{"formula": "Fe2P3O10Cl", "sg": "Pc, monoclinic", "xc": "DFT (r2SCAN)", "V_avg (vs. Li, lower cutoff 1.5 V) [V]": 2.73, "Li storage capacity down to 1.5 V [mAh/g]": 569, "volume expansion on discharge to 1.5 V vs. Li metal [%]": 5, "fraction of the capacity that full reduction of Fe could account for [%]": 71}